{"compound": "BaScSi", "space_group": "No. 129", "method": "r2SCAN+rVV10", "shear modulus [GPa]": 19, "Young's modulus [GPa]": 50}